{"formula": "epsilon-FeSi", "sg": "P213", "case": "(001) surface, 4.4 Å film", "xc": "PBEsol", "remark": "doubtful", "average nearest-neighbor distance [Å]": 2.295, "extent of the slab's atomic coordinates along the surface normal [Å]": 2.919, "shortest nearest-neighbor distance [Å]": 2.279}
{"formula": "C14 TaCo2", "sg": "P63/mmc", "case": "(10-10) surface, 4.1 Å film", "xc": "r²SCAN", "average nearest-neighbor distance [Å]": 2.383, "extent of the slab's atomic coordinates along the surface normal [Å]": 2.781, "shortest nearest-neighbor distance [Å]": 2.287}
{"formula": "YScInN3", "sg": "Imm2", "case": "(010) surface, 7.1 Å film", "xc": "PBE", "average nearest-neighbor distance [Å]": 2.295, "extent of the slab's atomic coordinates along the surface normal [Å]": 4.722, "shortest nearest-neighbor distance [Å]": 2.228}
{"formula": "TiIrSi2", "sg": "Pmc21", "case": "(010)-oriented surface, thickness t = 9.3 Å", "xc": "PBE", "average nearest-neighbor distance [Å]": 2.409, "extent of the slab's atomic coordinates along the surface normal [Å]": 8.833, "shortest nearest-neighbor distance [Å]": 2.323}
{"formula": "Ga2AlAs3", "sg": "P3m1", "case": "(11-20)-oriented surface, thickness t = 10.0 Å", "xc": "r²SCAN", "average nearest-neighbor distance [Å]": 2.437, "extent of the slab's atomic coordinates along the surface normal [Å]": 8.481, "shortest nearest-neighbor distance [Å]": 2.416}
{"formula": "NiZn", "case": "(110)-oriented film, t ≈ 8 Å, outermost Zn atoms replaced with Hg", "xc": "PBE", "average nearest-neighbor distance [Å]": 2.513, "distance between the outermost atomic planes [Å]": 7.026, "substituent–host NN distance in the slab [Å]": 2.650}
{"formula": "Ba2TiNbS6", "sg": "P-3m1", "case": "(10-10)-oriented surface, thickness t = 11.7 Å", "xc": "PBEsol", "average nearest-neighbor distance [Å]": 2.552, "extent of the slab's atomic coordinates along the surface normal [Å]": 9.861, "shortest nearest-neighbor distance [Å]": 2.375}
{"formula": "hexagonal LaCl3", "case": "(0001)-oriented surface, thickness t = 4.3 Å", "xc": "PBEsol", "average nearest-neighbor distance [Å]": 2.774, "extent of the slab's atomic coordinates along the surface normal [Å]": 3.085, "shortest nearest-neighbor distance [Å]": 2.774}
{"formula": "NiAs-type VP", "sg": "P63/mmc", "case": "(10-10)-oriented surface, thickness t = 8.0 Å", "xc": "PBEsol", "average nearest-neighbor distance [Å]": 2.321, "extent of the slab's atomic coordinates along the surface normal [Å]": 7.160, "shortest nearest-neighbor distance [Å]": 2.279}
{"formula": "YMoSe3", "sg": "P3m1", "case": "isolated sheet, 2 monolayers", "xc": "PBE+D3(BJ)", "average nearest-neighbor distance [Å]": 2.548, "distance between the outermost atomic planes [Å]": 16.17, "average interlayer spacing [Å]": 9.529}
{"formula": "AgAu2", "sg": "Immm", "case": "(010)-oriented surface, thickness t = 4.1 Å", "xc": "PBEsol", "average nearest-neighbor distance [Å]": 2.816, "extent of the slab's atomic coordinates along the surface normal [Å]": 2.113, "shortest nearest-neighbor distance [Å]": 2.803}
{"formula": "Fe2P-type Pd2Ge", "case": "(10-10)-oriented surface, thickness t = 11.6 Å", "xc": "PBEsol", "average nearest-neighbor distance [Å]": 2.481, "extent of the slab's atomic coordinates along the surface normal [Å]": 9.870, "shortest nearest-neighbor distance [Å]": 2.411}